crystal; symmetry; system; functional; adsorption energy of O by BEEF-vdW [eV]
Rh₂SbSc (110); Fm-3m, No. 225; slab: large; BEEF-vdW, on RPBE's structures; -0.92
FeSi-type SbZr (100); -; -; BEEF-vdW, on RPBE's structures; -1.35
Mn₂RhTi₃ (11-20); P-3m1, No. 164; slab: large; BEEF-vdW, on RPBE's structures; -2.70
CuAl2-type diiron boride (211); -; -; BEEF-vdW, on RPBE's structures; -0.87
NTaV (001); P4/nmm, No. 129; slab: large; BEEF-vdW, on RPBE's structures; -0.19
ThSi2-type yttrium disilicide (105); I4₁/amd, No. 141; -; BEEF-vdW, on RPBE's structures; -1.18
Fe7Ni; Im-3m; (110) surface; BEEF-vdW, on RPBE's structures; -0.86
Nb3Se4; P63/m; (10-10) surface; BEEF-vdW, on RPBE's structures; -2.27
ScRhSb; Pnma; (101) surface, slab: large; BEEF-vdW, on RPBE's structures; -1.50
B₃BeTa₄ (001); Pmm2, No. 25; -; BEEF-vdW, on RPBE's structures; -1.29
SbScTi (001); P4/nmm, No. 129; -; BEEF-vdW, on RPBE's structures; -1.36
epsilon-Ti2N; P42/mnm; (110) surface; BEEF-vdW, on RPBE's structures; -3.24
Ge₂Sb₂Sc₅ (100); Cmce, No. 64; -; BEEF-vdW, on RPBE's structures; -2.72
Sb₃Sc₄Te (010); Cmmm, No. 65; -; BEEF-vdW, on RPBE's structures; -0.42
Hf2Sb2H; P-4m2; (001) surface, slab: large; BEEF-vdW, on RPBE's structures; 0.65
hexagonal tantalum diboride (0001); -; slab: large; BEEF-vdW, on RPBE's structures; -2.33